hexagonal Zr5Sn3Ge (P63/mcm, No. 193); DFT-r2SCAN; ρλ product along the least favorable axis 33.7 ×10⁻¹⁶ Ω m²
monoclinic RbKTeSe4 (Cm, No. 8); r²SCAN+rVV10; electric field gradient Vzz at Rb -2.55 ×10²¹ V/m²; asymmetry parameter of the electric field gradient at Rb 0.54; abs(CQ) for Rb 8.22 MHz; highest NQR transition frequency for Rb 4.30 MHz; electric field gradient Vzz at K -0.90 ×10²¹ V/m²; asymmetry parameter of the electric field gradient at K 0.48
triclinic C2H12F6N2O6P2U2 (P-1, No. 2); r²SCAN+rVV10; electron density-of-states effective mass 19 m0; effective DOS Nc (T = 300 K) 2.1e+21 per cm³; ΔE to next CB (same spin) 0.01 eV; separation between the spin-up and spin-down conduction band minima 0.95 eV; hole effective mass mh* 24 m0; in-plane mh* 16 m0
tetragonal Ca4ZnO5 (I4, No. 79); DFT-r2SCAN; energy spacing of the two uppermost valence bands 0.00 eV
cubic Fe3Ga (Pm-3n, No. 223); DFT-r2SCAN; magnetisation μ0M 1.79 T; Fermi-level spin polarization -29 %
triclinic C12H9BrCl3NO (P-1, No. 2); r²SCAN+rVV10; electron density-of-states effective mass 7.7 m0; effective DOS Nc (T = 300 K) 5.4e+20 per cm³; energy separation to the next conduction band 0.13 eV; hole effective mass mh* 13 m0; hole density-of-states effective mass 8.3 m0; hole effective density of states (Nv) at 300 K 6e+20 per cm³
tetragonal Sr5Cu2In (I4/mcm, No. 140); DFT-r2SCAN; occupation n_3d per Cu atom 9.9; centroid of the occupied Cu 3d PDOS (EF = 0) -2.89 eV; occupation n_5s per In atom 1.7; centroid of the occupied In 5s PDOS (EF = 0) -5.18 eV; occupation n_5p per In atom 3.6; centroid of the occupied In 5p PDOS (EF = 0) -1.03 eV
triclinic Mn3Se4 (P-1, No. 2); DFT-r2SCAN; net spin moment 0.00 μ_B/atom
LaCo2SbAs (P4/nmm); DFT-r2SCAN; average Bader volume per La atom 20.9 Å³; average Bader volume per Co atom 14.2 Å³; average Bader volume per Sb atom 25.2 Å³; average Bader volume per As atom 18.5 Å³
tetragonal Ti2MoPd (P4/mmm, No. 123); DFT-r2SCAN; heat of formation -0.43 eV/atom
monoclinic Ni8Ir2Ga (C2/m, No. 12); DFT-r2SCAN; density of electronic states at εF 1.02 per eV per atom
tetragonal C29H32N4O4 (I-4, No. 82); r²SCAN+rVV10; minimum hydrogen–nitrogen bond distance d_min 1.01 Å; minimum carbon–hydrogen bond distance d_min 1.08 Å; minimum carbon–oxygen bond distance d_min 1.37 Å; distance between nearest carbon atoms 1.38 Å; minimum carbon–nitrogen bond distance d_min 1.39 Å
Sr2PbCl6 (P42/mnm); r²SCAN+rVV10; m* of holes parallel to the (001) plane 1.5 m0
rhombohedral AcHICl (R3m, No. 160); r²SCAN+rVV10; electron density-of-states effective mass 0.73 m0; effective DOS Nc (T = 300 K) 1.6e+19 per cm³; energy separation to the next conduction band 0.40 eV; hole effective mass mh* 2.2 m0; hole density-of-states effective mass 8.5 m0; hole effective density of states (Nv) at 300 K 6.2e+20 per cm³
tetragonal ZrCrP (I4/mmm, No. 139); DFT-r2SCAN; optical absorption per unit volume of a small spherical particle in water between 400 and 700 nm 13 μm²/μm³; optical absorption per unit volume of a small spherical particle in water between 700 and 1350 nm 4.3 μm²/μm³
rhombohedral Nb3V3Pt2 (R32, No. 155); DFT-r2SCAN; average Bader volume per Nb atom 15.0 Å³; average Bader volume per V atom 11.4 Å³; average Bader volume per Pt atom 23.1 Å³
KAcPtO3 (C2/m); DFT-r2SCAN; electron density-of-states effective mass 2.1 m0; effective DOS Nc (T = 300 K) 7.7e+19 per cm³; energy separation to the next conduction band 0.10 eV; hole effective mass mh* 2.6 m0; hole density-of-states effective mass 7.1 m0; hole effective density of states (Nv) at 300 K 4.7e+20 per cm³
triclinic (C4H4N2)(C4H4O4) (P-1, No. 2); DFT-HSE06; calculated bandgap energy 4.40 eV
La3PN (P21/m); r²SCAN+rVV10; Pugh ratio (K/G) 1.90; longitudinal sound velocity 3.66 km/s; transverse elastic wave velocity vt 2.04 km/s; average speed of sound 2.27 km/s; Debye temperature 217 K; minimal lattice thermal conductivity (k_min) 0.44 W m-1 K-1
GaSiPS (P3m1); r²SCAN+rVV10; volume 21.2 Å^3/atom
monoclinic PtSiP (P21, No. 4); DFT-r2SCAN; E above hull 43 meV/atom; atomization energy per atom 5.18 eV/atom; density 8.70 g/cc; ΔEf with SOC -0.601 eV/atom
tetragonal Y4TaN5 (I4, No. 79); DFT-r2SCAN; λ_dip (reflectance) 530 nm; minimum reflectance of the dip 5 %
orthorhombic Pd8Cu2S (Immm, No. 71); DFT-r2SCAN; optical absorption per unit volume of a small spherical particle in water between 400 and 700 nm 18 μm²/μm³; optical absorption per unit volume of a small spherical particle in water between 700 and 1350 nm 4.5 μm²/μm³
orthorhombic La2Mg4PdAu (Amm2, No. 38); DFT-r2SCAN; incompressibility 56 GPa
rhombohedral K2AgGa3F12 (R-3m, No. 166); r²SCAN shifted to the HSE06 gap; direct optical absorption onset E_onset at 1 μm⁻¹ 7.09 eV; calculated offset of the absorption onset above the band gap 2.11 eV; direct optical absorption onset E_onset at 10 μm⁻¹ 8.35 eV; linear absorption coefficient (direct transitions, 589 nm) 0.00 per μm; ideal solar cell efficiency for a 0.5 μm thick absorber with direct absorption only 0.0 %
K3LaU2S6 (C2/m); r²SCAN+rVV10; net spin moment 0.50 μ_B/atom
tetragonal Nb3Ru4Cu (I4/mmm, No. 139); DFT-r2SCAN; CIE L* 83; CIELAB a* -1; b* (CIELAB color) 1; colour coordinate C* (CIELAB) 1
rhombohedral YUCl6 (R-3, No. 148); r²SCAN+U shifted to the HSE06 gap; RI at 589 nm (polarization ⊥ c) 1.85; refractive index for 589 nm light polarised parallel to the c-axis 1.87
orthorhombic HoAuAl (Pnma, No. 62); DFT-r2SCAN; unscreened intraband plasma energy 3.63 eV; smallest principal value of unscreened ħω_p 2.81 eV; lowest-energy plasmon 13.97 eV; −ε′/ε″ (633 nm) 0.20; solar absorptance of an opaque sample 42 %; VLT (10 nm film) 31 %
hexagonal HfZnIn (P-6m2, No. 187); DFT-r2SCAN; optical reflectivity R at 450 nm 46 %; optical reflectivity R at 550 nm 47 %; optical reflectivity R at 633 nm 48 %; optical reflectivity R at 650 nm 48 %
tetragonal MgZr3Zn4 (I4/mmm, No. 139); DFT-r2SCAN; incompressibility 101 GPa
hexagonal Ca3RuGa3Ge2 (P-62m, No. 189); DFT-r2SCAN; incompressibility 71 GPa